{"compound": "aqueous-phase [Ca(C4H5O6)(H2O)7]+", "system": "square antiprismatic, singlet, ligand bound by 1 carboxyl O, protonated at alcohol O ×2 and carboxyl O; ligand, in any protonation state: L-tartrate", "method": "ωB97M-V/SMD//B3LYP-D4 with no outer waters", "intrinsic atomic orbital partial charge on calcium [e]": 1.75, "IAO group charge of (2R,3R)-tartrate [e]": -0.78, "mean q_IAO per H₂O ligand [e]": 0.01, "partial charge on the most positive H atom from intrinsic atomic orbital analysis [e]": 0.437}
{"compound": "aqueous-phase [Ca(HSO4)(H2O)7]+", "system": "square antiprismatic, singlet, ligand bound by 1 sulfuryl O, protonated at sulfuryl O; ligand, in any protonation state: sulfate", "method": "ωB97M-V/SMD//B3LYP-D4 with no outer waters", "intrinsic atomic orbital partial charge on calcium [e]": 1.75, "intrinsic atomic orbital charge on the hydrogen sulfate ligand [e]": -0.98, "mean q_IAO per H₂O ligand [e]": 0.03, "partial charge on the most positive H atom from intrinsic atomic orbital analysis [e]": 0.431}